DFT results

According to HSE06, CsCaAs in P4/nmm has a calculated lowest direct bandgap of 2.52 eV.
According to r²SCAN, the (01-15) surface of Ba3Ta2O8 in R-3m has a valence band maximum below the vacuum level of 6.18 eV.
According to r²SCAN, Mn2FeRh2Pd2Pb in Pmmn has a net magnetization of 0.00 μB/atom.
At the r²SCAN level, TiSi15C16 in P3m1 shows a net magnetization of 0.00 μB/atom.
At the r²SCAN level, KCu2SiS4 in Pbcm shows a net magnetization of 0.00 μB/atom.
At the r²SCAN level, a (001)-oriented surface of Ba6Sr4V6O25 in P1 (remark: may be polar) shows a surface energy of 0.57 J/m^2.
At the r²SCAN level, Au2In2SeF6 in Fd-3m shows a lowest exciton binding energy including phonon screening of 0.1108 eV, a ground-state exciton radius with lattice screening of 7.8 Å, a relative reduction in binding energy of the lowest exciton (direct or indirect) due to ionic screening of 59 % and a phonon energy at which the cumulative ionic screening reaches 90% of its total of 64 meV.
At the r²SCAN level, Li13Cu4MgAl15Se7S25 in P1 shows a net magnetization of 0.00 μB/atom.
At the GGA-PBEsol level, a (001)-oriented surface of TaNi2Ru in P4/mmm (spin polarization neglected) shows a surface energy of 2.93 J/m^2.
According to r²SCAN, Rb2Ti2O5 in Cmce has a calculated energy gap of 4.28 eV.
According to r²SCAN+rVV10, AgInTeSe in I212121 has a compression modulus of 48 GPa.
At the r²SCAN+rVV10 level, K6Bi2O in C2/m shows a formation energy per atom of -0.75 eV per atom.
At the r²SCAN level, Hf8Cd2Al2N5 in P-3m1 shows a density ρ of 11.14 g/cm³, an E_hull (compound itself excluded from the hull) of 106 meV atom⁻¹, a cohesion energy of 6.11 eV per atom and a DOS at EF of 0.37 per eV per atom.
At the LDA level, Sc4NbGe3 in I4/mcm shows a volume per atom of 17.9 Å³ per atom.
According to r²SCAN, SnMo2F8 in P-1 has a compression modulus of 16 GPa.
At the r²SCAN+rVV10 level, PbPtI6 in C2/c shows a net magnetization of 0.00 μB/atom.
According to r²SCAN, a (01-14)-oriented surface of AlTi6O3 in P-3m1 has a work function φ of 3.44 eV.
At the r²SCAN level, a (11-20)-oriented surface of Fe2Co in P-3m1 shows a work function φ of 4.90 eV.
At the r²SCAN level, Ti17Si7 in I422 (remark: the magnetic order is undecided) shows a net magnetization of 0.06 μB/atom.
At the r²SCAN level, a (100)-oriented surface of Zr3P in P42/n shows a work function φ of 3.34 eV.
At the r²SCAN level, a (110)-oriented surface of Na8CaZnW2N8 in C2 (remark: may be polar) shows a surface energy of 0.95 J/m^2.
According to HSE06, SbAs3O6 in P21 has a calculated lowest direct bandgap of 4.92 eV.
At the r²SCAN level, CsNa2SrPt6B2 in P6/mmm shows a calculated energy gap of 0.00 eV.
At the r²SCAN level, a (110)-oriented surface of BePtBr6 in P-1 shows a surface energy of 0.05 J/m^2.
At the band alignment (HSE06, as a correction to r²SCAN+rVV10) level, a (11-20)-oriented surface of CaSnF6 in P-31c (against: CdTe) (remark: about 0.8 eV more on a face of like energy) shows a HSE06 valence band offset (hole barrier) from CdTe at the most stable surface of 6.07 eV.
According to r²SCAN, Zr3TeO8 in P21/c has a volume per atom of 12.5 Å³ per atom.
At the r²SCAN+U+rVV10 level, Co4(TeO6)(TeO3)2 in P-1 shows a max. atomic moment of 2.93 Bohr magnetons, a spontaneous magnetization of 0.00 T and a magnetic energy difference ΔE = E_other − EFM (lowest-energy other order) of -17 meV per magnetic atom.
According to r²SCAN+rVV10, RbHf2Zr2N5 in R-3m has a density ρ of 8.63 g/cm³, an E_hull (compound itself excluded from the hull) of 16 meV atom⁻¹, a cohesion energy of 6.79 eV per atom and a DOS at EF of 0.15 per eV per atom.
At the r²SCAN level, MnAlSi in P4/nmm shows a calculated energy gap of 0.00 eV.
At the r²SCAN level, Ta5Nb7 in Cmmm shows a compression modulus of 187 GPa.
According to r²SCAN, Sc2CF2 in P-3m1 has a net magnetization of 0.00 μB/atom.
According to r²SCAN+rVV10, a (11-1)-oriented surface of Tl4SiCS6 in P-1 has a surface energy of 0.27 J/m^2.